Simulation summary

Formula; Space group; System; Theory; Remark; Result
gaseous ZrCp2Me2; -; name: bis(cyclopentadienyl)dimethylzirconium; PBE0-D3(BJ)//ωB97X-D3(BJ); not checked against measurements; "vertical IP 8.26 eV; adiabatic IP 7.56 eV; adiabatic EA 0.21 eV; first VDE of the corresponding monoanion 0.42 eV"
hydroxylated monoclinic ZrO2(-111), with 4.5 bridging OH per nm²; -; "reaction O-Zr(NMe2)3* → O-Zr(NMe2)(NMeCH2)* + HNMe2 (hydrogen transfer between ligands; following O-H* + Zr(NMe2)4 → O-Zr(NMe2)3* + HNMe2; the grafted Zr is bonded to two O of the surface), 1.33 nm² cell"; rev-vdW-DF2//r2SCAN+rVV10; not checked against measurements; "forward activation energy 1.52 eV; activation energy of the reverse reaction starting from the adsorbed products 0.57 eV; overall activation energy, largest rise from any state to a later one, with desorption included 2.10 eV"
clean α-Al2O3(0001); -; "surface Al atom (bonded to 5 O; 0.6 Å below the adsorbate-free surface's top heavy atom) beside reacted Ta(NMe2)5 (split into C8H24N4Ta (on Al and O) and C2H6N (on Al)), coverage 0.73 per nm²"; HSE06 ΔSCF on r2SCAN+rVV10 geometries; "its lab check passed, but had no case like this; its calibration, in a metal, may not carry over; other products may be lower"; Al 2p3/2 core-level binding energy (CLBE, from the surface's pre-adsorption vacuum level, aligned to one measured peak) 78.10 eV
the gas-phase dissociative ionization e⁻ + Rh(NH2) → Rh⁺ + NH2 + 2 e⁻; -; -; ωB97M-V//ωB97X-D3(BJ); "not checked against measurements; an atom's spin-orbit lowering may be too small"; thermodynamic threshold energy at 0 K 9.84 eV
Zr3Cu2Zn; Fd-3m, cubic; r2SCAN structure; r2SCAN + spin-orbit coupling + Boltzmann transport with a constant mean free path; the same calculation in r2SCAN missed its lab check; "nH(295 K) from the magnitude of the mean Hall coefficient 3.73 ×10²² cm⁻³; μ_Hall/ℓ (T = 295 K, MFP ℓ in nm) 0.896 cm2/V·s"
SiOC(CF3)(CHC(CF3)(O)) adsorbed on Cu(111); -; -; RPBE//rev-vdW-DF2; "the same calculation in rev-vdW-DF2 missed its lab check; some starts fell apart, so it may be short-lived"; ΔEf (references: H2O(g), CH4(g), SiH4(g), HF(g), H2(g)) 12.84 eV
amorphous Ga2O3; -; "Ga atom (bonded to 4 O; 3.85 Å from the defect) at an O vacancy (charge 0; the missing O was bonded to 3 Ga; nearest metals Ga at 1.3 Å, Ga at 1.8 Å, Ga at 1.9 Å, Ga at 3.2 Å and Ga at 3.4 Å)"; r2SCAN meta-GGA; "such values missed their lab check; a learned potential made the glass; includes a lasting rearrangement of the glass; the sign means little, as η is near 1"; "C_Q (e²qQ/h) of ⁷¹Ga -22.0 MHz; asymmetry ηQ of the quadrupole coupling tensor 0.99"
polar orthorhombic (Pca21) Hf0.5Zr0.5O2 with Si on 6.25% of the cation sites; -; (001) film at -3% biaxial strain, one quasi-random Hf15Zr15Si2O64 cell, single domain, axis 1 the long one and 3 along the polarization as counted from fluorite; r2SCAN meta-GGA; "not checked against measurements; functionals disagree widely"; d33,f along the film normal 0.42 pm/V
Ge(100)-(2×1) with SH-Ge-Ge-H dimers, all oriented the same way along the row; -; reaction S-H* + Hf(NMe2)4 → S-Hf(NMe2)3* + HNMe2 (first ligand exchange), 1.28 nm² cell; rev-vdW-DF2//r2SCAN+rVV10; "r2SCAN+rVV10 missed its lab check on barriers; a barrierless path may exist; the reference surface relaxed to a lower form"; "activation barrier relative to the adsorbed state 0.03 eV; apparent activation energy (TS relative to the separated reactants) -0.57 eV; activation energy of the reverse reaction starting from the adsorbed products 0.81 eV; overall activation energy, largest rise from any state to a later one, with desorption included 0.37 eV"
interstitial O at the asymmetric 61.9° grain boundary (1 -5 5)/(-7 -1 1) (Σ17) in bcc Mo; -; site ranked 38 of 60 from the most stable by a learned potential, 0.71 solute atoms per nm²; DFT (PBEsol); "not checked against measurements; may depend on the cell's size"; segregation energy E_seg, referenced to the lowest-energy site in bulk Mo (negative means segregation is favorable) -0.75 eV
adsorbate-free Ru (0001) facet; -; "surface Ru atom (bonded to 9 Ru, and to S of the adsorbate; level with the adsorbate-free surface's top heavy atom) beside reacted thiophene (rearranged), coverage 0.99 per nm²"; r2SCAN+rVV10; other products may be lower; "shortest Ru–Ru bond length 2.58 Å; maximum bond distance r_max(Ru–Ru) 2.75 Å; surface–adsorbate Ru–S bond length 2.32 Å"
a-Si3N4 with 4.3 NH2/nm² and 4.3 NH/nm²; -; "reaction Mo(CO)6 → Mo(CO)5* + CO at a full inhibitor layer of 2,2,6,6-tetramethyl-3,5-heptanedione (enol) (bound by Hthd + NH2* → C11H19O2* + NH3; 1.7 per nm²), 1.16 nm² cell, gas at 10 Pa"; transition-state theory on optB88-vdW//r2SCAN+rVV10; "not checked against measurements; from a constrained structure, not a true saddle; its edge-sharing tetrahedra may be unusually reactive; one patch of a glass that a learned potential made; the final products' energy is unknown; the slab has a lower form; with estimated vibrations"; "log10 of the net rate per site in s⁻¹ at 150 °C, ignoring competing reactions -61.1; log10 of the net rate per site in s⁻¹ at 250 °C, ignoring competing reactions -49.5; log10 of the net rate per site in s⁻¹ at 350 °C, ignoring competing reactions -41.6"
low-density amorphous InGaZnO4 (5.24 g/cm³); -; "O atom (bonded to 1 In, 1 Ga and 1 Zn; 3.65 Å from the defect) at an O vacancy (charge +2; the missing O was bonded to 2 Ga and 1 Zn; nearest metals Zn at 2.8 Å, Ga at 3.0 Å, Ga at 3.1 Å, Ga at 3.1 Å and Zn at 3.1 Å)"; r2SCAN meta-GGA; "such values missed their lab check; a learned potential made the glass; includes a lasting rearrangement of the glass"; "electric quadrupole coupling constant C_Q of the O-17 nucleus 6.31 MHz; asymmetry ηQ of the quadrupole coupling tensor 0.13"
the gas-phase silylation CuCl + Si2H6 → Cu(SiH3) + SiH3Cl; -; -; PBE0-D3(BJ)//ωB97X-D3(BJ); "not checked against measurements; the saddle lies below the separated products"; activation enthalpy at 298 K relative to the separated reactants on the singlet surface -31.5 kJ/mol
the reaction Ta(NH2)Cp(CO)* → Ta(NH2)(Cp)* + CO* on N-terminated ε-TaN(10-11); -; -; harmonic transition-state theory on r2SCAN+rVV10//rev-vdW-DF2; the same calculation in rev-vdW-DF2 missed its lab check on barriers; "decadic logarithm of the forward rate coefficient in s⁻¹ at 200 °C -5.4; decadic logarithm of the forward rate coefficient in s⁻¹ at 300 °C -2.1; decadic logarithm of the forward rate coefficient in s⁻¹ at 400 °C 0.2; log10(k_rev/s⁻¹) at 300 °C, per site at unit coverages 4.6"
an O vacancy with added H near the interface of amorphous HfO2 on amorphous InGaZnO4; -; 1.1 Å into the amorphous HfO2 from interface 1; HSE06 hybrid DFT; "one site in one model; shallow levels aren't counted; the passivant doesn't stay bonded at the defect; a nearby site is lower; a lower state of another sort isn't counted; includes a wider rearrangement of the stack"; most stable charge state over the full EF range of the a-InGaZnO4 bandgap 3 e
amorphous oxide with a metal composition of In:Ga:Zn = 10:1:1; -; "O atom (bonded to 3 In and 1 Zn; 3.09 Å from the defect) at interstitial H (charge -1; as a hydroxyl; nearest metals In at 2.6 Å, Ga at 2.7 Å, In at 2.7 Å, In at 2.7 Å and In at 2.8 Å)"; LAK on r2SCAN geometries; "such values missed their lab check; a learned potential made the glass; it may ionize in a larger cell; metals trap two of the electrons, and in HSE06 such forms are almost never as stable as charge +1"; electric quadrupole coupling constant C_Q of the O-17 nucleus 4.37 MHz
SiC (polytype 3C, space group F-43m, dopant Ge, Si-site dopant occupancy 3.7%, concentration 1.8×10²¹ cm⁻³); -; periodic array of neutral dopants, at the undoped r2SCAN lattice, no spin-orbit coupling; TASK on r2SCAN geometries; not checked against measurements; "VBM energy of the doped crystal relative to the pristine VBM, after alignment at the host cores 0.019 eV; remaining spectral weight at the top of the valence band 98 %; VBM weight on Ge 1.8 %; shift of the conduction band minimum on doping, referenced to the host atomic cores 0.027 eV; Bloch spectral weight of the CB edge 99 %; Ge character of the CBM 3.0 %"
Chevrel-phase TlMo6S8; -; r2SCAN structure; r2SCAN meta-GGA; -; "areal ballistic conductance for transport normal to the (0001) plane 0.182 ×10¹⁵ S/m²; areal ballistic conductance for transport normal to the (10-10) plane 0.193 ×10¹⁵ S/m²; areal ballistic conductance for transport normal to the (11-20) plane 0.191 ×10¹⁵ S/m²; areal ballistic conductance for transport normal to the (10-11) plane 0.192 ×10¹⁵ S/m²"
gas-phase dissociative ionization e⁻ + InMe3(CO) → InMe3⁺ + CO + 2 e⁻; -; -; PBE0-D3(BJ)//ωB97X-D3(BJ); not checked against measurements; thermodynamic threshold energy at 0 K 8.08 eV
amorphous ternary oxide containing indium and gallium in a mole ratio of 2 to 1; -; "In atom (bonded to 6 O; 3.24 Å from the defect) at interstitial H (charge -1; as H on metal; nearest metals In at 1.8 Å, In at 2.2 Å, In at 2.5 Å, In at 3.0 Å and In at 3.2 Å)"; r2SCAN meta-GGA; "not checked against measurements; a learned potential made the glass; usually not the lowest form at this charge; includes a lasting rearrangement of the glass; without the cell's charged background, about 0.2 eV higher per unit of positive charge; with the core hole its sign may differ"; "ΔEB(In 1s, initial state) with respect to the pristine-film In average -0.07 eV; In 1s binding energy shift in the initial-state approximation, relative to the same atom without the defect 0.16 eV"
amorphous ternary oxide containing indium and gallium in a mole ratio of 1 to 2; -; "O atom (of a hydroxyl; neighbours In at 2.11 Å (which has 6 O), In at 2.24 Å (5 O); H at 0.976 Å; 0.98 Å from the defect) at interstitial H (charge -1; as a hydroxyl; nearest metals In at 2.6 Å, In at 2.7 Å, Ga at 2.9 Å, Ga at 3.0 Å and Ga at 3.2 Å)"; HSE06 ΔSCF on r2SCAN geometries; "a learned potential made the glass; metals trap two of the electrons, and in HSE06 such forms are almost never as stable as charge +1; includes a lasting rearrangement of the glass; without the cell's charged background, about 0.2 eV higher per unit of positive charge"; ΔBE(O 1s) relative to the O mean in the defect-free film 0.40 eV
the gas-phase reaction [La(NEt2)3]2 → 2 La(NEt2)3; -; -; r2SCAN-D4//PBE0-D3(BJ); not checked against measurements; enthalpy change of dissociation at 298 K 189.3 kJ/mol
gaseous AlCl(OH2); -; name: aquachloroaluminium; binary-encounter-Bethe (BEB) theory on Hartree-Fock orbitals with an ωB97M-V threshold; not checked against measurements; "total electron ionization cross section at 10 eV 0.536 Å²; total electron ionization cross section at 12 eV 1.18 Å²; total electron ionization cross section at 15 eV 2.60 Å²; total electron ionization cross section at 20 eV 4.70 Å²; total electron ionization cross section at 30 eV 7.25 Å²; total electron ionization cross section at 50 eV 8.94 Å²"